clean (2 × 1) Si(001) surface, band of the bend of SiH bonded to two Cl and Ge (the higher in wavenumber of 2 such; one mode per cell) at the reacting site after the step SiH2Cl2(g) → SiHCl2* + H* (at the two atoms of one dimer (bare Si and bare Ge)), 2.4 nm² cell by DFT-PBEsol (remark: the product may have lower forms) -> harmonic vibrational wavenumber ν̃ 737 1/cm
quartz (silica) (P3221, trigonal), C dopant on a Si site next to Li in an interstitial position (C_{Si}–Li_{i}), charge +1, C2 symmetry, local vibrational mode: the highest of 3, in a phonon gap by HSE06 at r2SCAN's lattice (remark: its lab check passed, but had no case like this) -> ω_harm 1033 1/cm